First-principles data

Task: estimate the RPBE result for the Mo adatom on the terminating Al layer of the C2/m Al8Mo3(001) slab (ideal bulk cut, most stable termination, unit cell with β = 101°) (remark: not checked against measurements; uses lower magnetic states in which it wasn't relaxed).
Answer: E_form^eff (T = 300 °C, vs. bulk crystal at exact stoichiometry) 0.64 eV

Q: What does optB88-vdW//rev-vdW-DF2 give for the reaction CuH* + H* → Cu* + H2* on Al-terminated θ-CuAl2(001) (remark: the same calculation in rev-vdW-DF2 missed its lab check; the saddle is only one stage's, and another may be higher; a lower minimum lies just before the saddle; DFT didn't follow the whole path)?
A: The activation energy relative to the separately adsorbed reactants is 0.78 eV.

Task: estimate the RPBE on rescaled PBEsol geometries result for a free-standing 0.78 nm thick (100) film of Pt in Fm-3m (4 atomic layers, 300 K, current along [011]) (remark: not checked against measurements).
Answer: ballistic conductance per unit width at E − EF = -0.2 eV 15.5 G₀/nm, ballistic conductance per unit width at E − EF = -0.1 eV 15.6 G₀/nm, ballistic conductance per unit width at E − EF = +0.1 eV 14.5 G₀/nm and ballistic conductance per unit width at E − EF = +0.2 eV 12.0 G₀/nm

Task: estimate the PBEsol result for the Cu adatom on pseudomorphic 2 ML Pt/Ir(111) (remark: not checked against measurements; the added element's arrangement is assumed).
Answer: lowest-barrier direction's hop activation energy 0.161 eV

Task: estimate the vdW-DF2 result for CoCp2 adsorbed on Mo(110), with half a layer of O in threefold hollows (2×1) (molecularly adsorbed at 0.89 per nm²) (remark: not checked against measurements).
Answer: Ead (negative values indicate attraction to the surface) -1.10 eV

Q: What does CCSD(T)//ωB97X-D3(BJ) give for the gas-phase dissociative ionization e⁻ + LaH(OMe)2 → La(OMe)2⁺ + H + 2 e⁻ (remark: not checked against measurements)?
A: The 0 K thermochemical limit for the reaction is 7.54 eV.

Task: estimate the PBE0-D3(BJ)//ωB97X-D3(BJ) result for the electron-induced heterolytic cleavage HfCl4(OH2) → HfCl3(OH2)⁺ + Cl⁻ in the gas phase (remark: not checked against measurements).
Answer: 0 K thermochemical limit for the reaction 7.64 eV

Q: What does PBEsol give for monoclinic (P21/c) HfO2 with N on 9.38% of the anion sites and compensating vacancies on 4.69% of the O sites (stress-free, Hf32O55N6 cell)?
A: The average low-frequency dielectric constant at constant strain is 19.2, the smallest principal component of the clamped static dielectric tensor is 17.0, the intermediate principal static κ at fixed strain is 19.8 and the largest principal static dielectric constant at fixed strain is 20.7.

Task: estimate the optB88-vdW//rev-vdW-DF2 result for atomic H adsorbate on the Al3Ta(110) surface with Al termination (remark: the same calculation in rev-vdW-DF2 missed its lab check).
Answer: E_form (ref. H2(g)) 0.05 eV

Q: What does ωB97M-V//ωB97X-D3(BJ) give for gaseous SiHMeCl2 (name: dichloro(methyl)silane)?
A: The Cl 3p character of the orbital vacated on vertical ionization is 53 %, the C 2p character of the orbital vacated on vertical ionization is 22 %, the H 1s character of the orbital vacated on vertical ionization is 18 % and the r_rms of the orbital vacated on vertical ionisation is 2.1 Å.

Q: What does r2SCAN ΔSCF on r2SCAN+rVV10 geometries give for a Xe atom (no bond to the surface) of reacted XeF2 (split into Xe (with no bond to the surface) and 2 × F (on Al)) on Al2O3 (amorphous, 7.2 surface F per nm²) (areal coverage of 0.90 per square nanometer) (remark: its lab check passed, but had no case like this; one small patch, and a learned potential made the glass; the surface is metastable, as it has a lower form; other products may be lower)?
A: The EB(Xe 3d5/2) (adsorbate-free surface E_vac = 0, calibrated to one experimental line) is 675.88 eV.

Task: estimate the B2GP-PLYP-D3(BJ)//ωB97X-D3(BJ) result for electron-impact cracking of GeCl4 gas to GeCl3⁺ + Cl + 2e⁻ (remark: not checked against measurements).
Answer: 0 K thermochemical limit for the reaction 12.22 eV